Calculated properties

Calculations on the reaction [C6H6N]* + HfI4 → I* + [C6H6N]HfI3* at a full inhibitor layer of aniline (bound by aniline → C6H6N* + ½ H2; 2.7 per nm²) on pristine W(110) (1.48 nm² surface unit cell) with rev-vdW-DF2//r2SCAN+rVV10 (remark: not checked against measurements) yield a reaction energy to the adsorbed products, relative to the separated reactants of -1.32 eV.

Calculations on the reaction Mo(CO)6 → Mo(CO)5* + CO* at a full inhibitor layer of iodoethane (bound by EtI → C2H5* + I*; 1.7 per nm²), less one molecule per cell, on pristine TiN(100) (1.78 nm² surface unit cell) with r2SCAN+rVV10 (remark: not checked against measurements; its electronic state is in doubt) yield a reaction energy to the adsorbed products, relative to the separated reactants of -1.31 eV.

With rev-vdW-DF2//r2SCAN+rVV10, we obtain for the reaction [C6H6N]* + HfCl4 → Cl* + [C6H6N]HfCl3 at a full inhibitor layer of aniline (bound by aniline + NH2* → C6H6N* + NH3; 3.8 per nm²) on monoclinic HfO2(001) (aminated, bridging NH2: 3.8 nm⁻², bridging OH: 3.8 nm⁻²) (1.06 nm² surface unit cell) (remark: not checked against measurements; in the adsorbed product the ligand only bridges to the surface; the slab has a lower form) a reaction energy to the adsorbed products, relative to the separated reactants of 0.00 eV.

With rev-vdW-DF2//r2SCAN+rVV10, we obtain for the reaction O-H* + HfCl4 → O-HfCl3* + HCl at a full inhibitor layer of (dimethylamino)dimethyl(octyl)silane (bound by SiMe2(nOct)(NMe2) + H* → SiC10H23* + C2H7N; 2.8 per nm²), less one molecule per cell, on amorphous SiO2 surface bearing 4.1 OH groups per nm² (1.45 nm² surface unit cell) (remark: not checked against measurements; one patch of a glass that a learned potential made; the reference layer relaxed to a lower form; the slab has a lower form) a reaction energy to the adsorbed products, relative to the separated reactants of -0.03 eV.

With r2SCAN+rVV10, we obtain for the reaction [C6H6N]* + Si(NCO)4 → NCO* + [C6H6N]Si(NCO)3 at a full inhibitor layer of aniline (bound by aniline → C6H6N* + ½ H2; 5.4 per nm²), less one molecule per cell, on pristine Cu(111) (1.48 nm² surface unit cell) (remark: not checked against measurements) a reaction energy to the adsorbed products, relative to the separated reactants of -0.84 eV and a reaction energy between isolated reactants and isolated products of -0.18 eV.

Calculations on the reaction Hf(NMe2)4 → C8H23HfN4* + H* (by C-H scission; Hf(NMe2)4 = tetrakis(dimethylamido)hafnium) at a full inhibitor layer of (diethylamino)trimethylsilane (bound by SiMe3(NEt2) → SiC7H18N* + ½ H2; 1.9 per nm²), less one molecule per cell, on pristine Ru(0001) (1.57 nm² surface unit cell) with r2SCAN+rVV10 (remark: not checked against measurements) yield a reaction energy to the adsorbed products, relative to the separated reactants of -3.88 eV.

Calculations on the reaction Ru(CO)3(tmm·H)* + H2 → RuH(CO)3(tmm·H)* + H* (with that H on an atom that held the fragment) on amorphous MoO3 with 4.1 OH per nm² (a model of molybdenum's native oxide), carrying the product of O-H* + Ru(tmm)(CO)3 → O-Ru(CO)3(tmm·H)* (1.46 nm² cell) with r2SCAN+rVV10 (remark: not checked against measurements; one patch of a glass that a learned potential made; the path was followed in a higher electronic state) yield a reaction energy to the adsorbed products, relative to the separated reactants of 0.51 eV.

Calculations on the reaction N-H* + Ru(PhEt)(Et-chd) → N-Ru(PhEt)(Et-chd·H)* (Ru(PhEt)(Et-chd) = (1-ethyl-1,4-cyclohexadiene)(ethylbenzene)ruthenium) on amorphous Si3N4 with 4.3 F and 4.3 NH per nm² (1.16 nm² cell) with r2SCAN+rVV10 (remark: not checked against measurements; its edge-sharing tetrahedra may be unusually reactive; one patch of a glass that a learned potential made; the path runs on past a lower product; the slab has a lower form) yield a reaction energy to the adsorbed products, relative to the separated reactants of 0.30 eV.

With r2SCAN+rVV10, we obtain for the reaction HfCl4 → HfCl3* + Cl* at a full inhibitor layer of aniline (bound by aniline → aniline*; 0.9 per nm²) on F-terminated amorphous Al2O3 (7.2 F nm⁻²) (1.11 nm² surface unit cell) (remark: not checked against measurements; in the adsorbed product the ligand only bridges to the surface; one patch of a glass that a learned potential made; the slab has a lower form) a reaction energy to the adsorbed products, relative to the separated reactants of -1.42 eV.

With rev-vdW-DF2//r2SCAN+rVV10, we obtain for the reaction MoF6 → MoF5* + F* on (110)-oriented Mo with a (2×1) superstructure of O in threefold hollows (one O per two surface Mo atoms) (1.12 nm² surface unit cell) (remark: not checked against measurements) a reaction energy to the adsorbed products, relative to the separated reactants of -1.83 eV.

Calculations on the reaction Ru(chd)(CO)3 → Ru(chd)(CO)2* + CO (Ru(chd)(CO)3 = tricarbonyl(1,3-cyclohexadiene)ruthenium) on amorphous WO3 slab with a surface OH density of 4.1 per nm², modeling the native oxide on tungsten (1.46 nm² surface unit cell) with rev-vdW-DF2//r2SCAN+rVV10 (remark: not checked against measurements; one patch of a glass that a learned potential made) yield a reaction energy to the adsorbed products, relative to the separated reactants of 0.58 eV, a reaction energy between isolated reactants and isolated products of 0.79 eV and a product desorption energy of 0.21 eV.

Calculations on the reaction Ru(tmm)(CO)3 → Ru(tmm)(CO)2* + CO (Ru(tmm)(CO)3 = tricarbonyl(trimethylenemethane)ruthenium) at a full inhibitor layer of (dimethylamino)trimethylsilane (bound by SiMe3(NMe2) + H* → SiC3H9* + C2H7N; 2.8 per nm²), less one molecule per cell, on hydroxylated wz-ZnO(0001) slab with a bridging OH surface density of 5.6 nm⁻² (1.44 nm² surface unit cell) with HSE06-D3(BJ)//r2SCAN+rVV10 (remark: not checked against measurements; the polar slab has an unscreened field) yield a reaction energy to the adsorbed products, relative to the separated reactants of 0.53 eV and a reaction energy between isolated reactants and isolated products of 0.38 eV.